cubic Ni₃RhGe₈ (space group Pm3̄m, cubic)
functional: RPBE
remark: on (111)
Cdl (RPBE): 15.3 μF/cm²
potential of zero charge (RPBE): -0.39 V

KAg5Cd7 (space group Imm2), (011) surface
functional: RPA, on RPBE's structures
remark: relaxed again to a volume 10% larger than its try's
CO adsorption energy E_ads calculated within the random-phase approximation (RPA): 0.04 eV

tetragonal AgMg₂AlS₄ (space group I4̄2m, tetragonal)
functional: r2SCAN, averaged at 300 K, over all directions
mean hole effective mass mh*: 2.45 mₑ

monoclinic La₆Zn₂O₁₀(O₂) (space group Cm, monoclinic)
functional: r2SCAN
formation energy per atom: -3.06 eV/atom

(101) tetragonal Ag₂MgSiTe₄ surface (space group I4̄, tetragonal)
functional: r2SCAN
surface energy: 0.30 J/m^2

monoclinic Cu₂CdGeTeS₃ (space group Cm, monoclinic)
functional: r2SCAN
formation energy per atom: -0.42 eV/atom

Hf2PbC (space group P63/mmc), (0001) surface
functional: r2SCAN
remark: on the Hf side of (0001), with the saddle 0.67 eV below the gas
r2SCAN activation energy for H₂O dissociation from the gas phase: 0.00 eV

orthorhombic MnCo₅Ga₆ (space group Immm, orthorhombic)
functional: r2SCAN
current spin polarization P (majority minus minority): 0.00 %
minimum directional plasma frequency: 1.50 eV
ωp (maximum over directions): 3.99 eV
resistivity × mean free path (ρλ): 24.2 10⁻¹⁶ Ω m²
ρλ along the best axis: 12.9 10⁻¹⁶ Ω m²
ρλ along the worst axis: 60.3 10⁻¹⁶ Ω m²